{"formula": "Ca₂Sn₄Se₃S₃", "sg": "P2/m", "case": "superlattice period 1 + 1", "xc": "HLE17", "direction-averaged hole mass m_h (harmonic mean) [m_0]": 0.264}
{"formula": "LaDyCo₄B₂C₂", "sg": "Amm2", "case": "superlattice period 1 + 1", "xc": "DFT (PBEsol)", "remark": "not the ground state", "crystallographic density D_x [g/cm3]": 8.218, "mean nearest-neighbour (NN) spacing [Å]": 2.123, "a [Å]": 4.840, "b [Å]": 4.840, "c [Å]": 10.05, "average distance between Dy and its 22 nearest neighbours [Å]": 3.092}
{"formula": "CaPd2SiP", "sg": "I4mm", "xc": "SevenNet-l3i5 (machine-learned potential)", "mean atomic volume [Å³/atom]": 17.3}
{"formula": "Sr₄BiSbBr₂", "sg": "P2/m", "case": "superlattice period 1 + 1", "xc": "TASK", "calculated bandgap energy [eV]": 2.30}
{"formula": "RbKNb₂O₆", "sg": "Amm2", "case": "superlattice period 2 + 2", "xc": "HSE06 hybrid DFT", "remark": "doubtful", "direction-averaged hole mass m_h (harmonic mean) [m_0]": 1.561}
{"formula": "Fe2RuRhPt2", "sg": "P4mm", "case": "1 + 1 superlattice", "xc": "r2SCAN meta-GGA", "remark": "not the ground state", "electronic density of states near the Fermi level (within about 0.4 eV) [states/eV per atom]": 0.898, "spin polarization P close to the Fermi level [%]": -1.61, "max. atomic spin moment m_s [μB]": 3.304}
{"formula": "SrHgBi", "sg": "P6₃mc", "xc": "DFT (PBEsol)", "crystallographic density D_x [g/cm3]": 8.983, "mean nearest-neighbour (NN) spacing [Å]": 3.178, "a [Å]": 5.227, "c [Å]": 7.768, "average distance between Hg and its 3 nearest neighbours [Å]": 3.042}
{"formula": "RbAuC₂", "sg": "P4/mmm", "xc": "HSE06 hybrid DFT", "absorption edge at α = 10 μm⁻¹ [eV]": 3.218, "reflectivity at 589 nm [%]": 12.15, "RI at 589 nm": 2.070, "Im(ñ) at 589 nm": 0.000, "RI at 193 nm": 1.324, "Im(ñ) at 193 nm": 0.774}
{"formula": "K₂Ga₂O₂TeS", "sg": "Pmm2", "case": "superlattice period 1 + 1", "xc": "DFT (PBEsol)", "formation energy per atom [eV/atom]": -1.12}
{"formula": "Ce₂IrPtSi₂", "sg": "Imm2", "case": "superlattice period 1 + 1", "xc": "DFT (PBEsol)", "mean atomic volume [Å³/atom]": 20.0}
{"formula": "MnRuAs₂P₂", "sg": "P2", "case": "superlattice period 2 + 2", "xc": "DFT (PBEsol)", "formation energy per atom [eV/atom]": -0.44}
{"formula": "Lu₂H₂ClI₃", "sg": "P3m1", "xc": "rVV10", "incompressibility [GPa]": 31}
{"formula": "AlNbO₄", "sg": "Fd-3m", "xc": "DFT (PBEsol)", "electron effective mass m* [m_0]": 1.88}
{"formula": "Nb10CuAg", "sg": "Cmmm", "case": "1 + 1 superlattice", "xc": "r2SCAN meta-GGA", "electronic density of states near the Fermi level (within about 0.4 eV) [states/eV per atom]": 0.960}
{"formula": "TaTiSi", "sg": "P4/nbm", "case": "superlattice period 2 + 2", "xc": "PBEsol+SOC", "mean atomic volume [Å³/atom]": 15.4}
{"formula": "Mo2AsP", "sg": "Pmm2", "case": "1 + 1 superlattice", "xc": "RPA@r²SCAN", "formation energy per atom [eV/atom]": -0.47}
{"formula": "BaSrCaSnO", "sg": "Pmm2", "case": "superlattice period 2 + 2", "xc": "MACE-MPA-0+D3(BJ) (machine-learned potential)", "G_VRH [GPa]": 33.64, "aggregate Young's modulus Y (VRH) [GPa]": 82.07, "polycrystalline Poisson's ratio ν (Hill average)": 0.220, "longitudinal sound speed in the polycrystalline material [km/s]": 4.382, "transverse elastic wave velocity in the polycrystal [km/s]": 2.626, "Debye temperature derived from elastic moduli [K]": 287.6}
{"formula": "BaSrCaIn2Sb4", "sg": "P21/m", "case": "2 + 2 superlattice", "xc": "DFT (PBEsol)", "formation energy per atom [eV/atom]": -0.70}
{"formula": "BaSrHgSn", "sg": "P4/mmm", "case": "superlattice period 2 + 2", "xc": "r2SCAN meta-GGA", "calculated bandgap energy [eV]": 0.00}
{"formula": "D022 NbAl₃", "sg": "I4/mmm", "xc": "HSE06 hybrid DFT", "formation energy per atom [eV/atom]": -0.52}
{"formula": "LuScMn2Ru2Ge4", "sg": "C222", "xc": "DFT (PBEsol)", "electronic density of states near the Fermi level (within about 0.4 eV) [states/eV per atom]": 0.476, "spin polarization P close to the Fermi level [%]": -2.86, "max. atomic spin moment m_s [μB]": 2.673}
{"formula": "CoNiSi2", "sg": "P21", "xc": "r2SCAN meta-GGA", "mean atomic volume [Å³/atom]": 10.8}
{"formula": "Ca₂Co₂SnSi", "sg": "P4mm", "case": "superlattice period 1 + 1", "xc": "DFT (PBEsol)", "calculated bandgap energy [eV]": 0.00}
{"formula": "PtRhIn4", "sg": "Pmmn", "case": "2 + 2 superlattice", "xc": "MS0", "remark": "doubtful: the k-mesh, or the interpolation on it, may be too coarse", "electronic density of states near the Fermi level (within about 0.4 eV) [states/eV per atom]": 0.419}
{"formula": "ZrSnS₂TeSe", "sg": "Pc", "case": "superlattice period 2 + 2", "xc": "SevenNet-l3i5 (machine-learned potential)", "mean atomic volume [Å³/atom]": 27.7}
{"formula": "MnFe", "sg": "Pm-3m", "xc": "OFR2", "formation energy per atom [eV/atom]": 0.08}
{"formula": "ZrTaSiGe₃", "sg": "Pmm2", "case": "superlattice period 1 + 1", "xc": "BEEF-vdW", "electronic density of states near the Fermi level (within about 0.4 eV) [states/eV per atom]": 0.529}
{"formula": "In2SeS", "case": "sheet, two layers, parallel, S over a hollow", "xc": "PET-OMAD-S+D3(BJ) (machine-learned potential)", "binding energy per unit area between the two layers [J m⁻²]": 0.464}
{"formula": "Ba₂H₂O₂BrCl", "sg": "P3m1", "case": "superlattice period 2 + 2", "xc": "r²SCAN50", "calculated bandgap energy [eV]": 8.55}
{"formula": "ZnSnGePBi", "sg": "P1", "xc": "r2SCAN meta-GGA", "electronic density of states near the Fermi level (within about 0.4 eV) [states/eV per atom]": 0.155}
{"formula": "MgZnO₂", "sg": "P3m1", "case": "superlattice period 1 + 1", "xc": "r2SCAN meta-GGA", "calculated bandgap energy [eV]": 2.31, "lab value": "Mg0.5Zn0.5O (alloy): band gap 4.5 eV (film)"}
{"formula": "VCr₂", "sg": "Fd-3m", "xc": "HSE06 hybrid DFT", "remark": "doubtful: it includes the strain energy of another functional's geometry", "formation energy per atom [eV/atom]": 0.80}